DFT results

Task: estimate the HSE06 on r2SCAN geometries result for interstitial H (charge 0; with a neutral H atom or a hole on O) in a-InGaZnO4 (cooling rate 3 K/ps) (remark: not checked against measurements; a learned potential made the glass; such forms are almost never the stable ones; most sites ionize in HSE06).
Answer: standard deviation of the whole ESR pattern from In, Ga and H hyperfine splittings (mean over 13 sites) 19.9 mT, standard deviation of the whole ESR pattern from In, Ga and H hyperfine splittings (lowest of 13 sites) 15.8 mT, standard deviation of the whole ESR pattern from In, Ga and H hyperfine splittings (highest of 13 sites) 30.2 mT and scatter (1σ) of the standard deviation of the whole ESR pattern from In, Ga and H hyperfine splittings (over 13 sites) 3.7 mT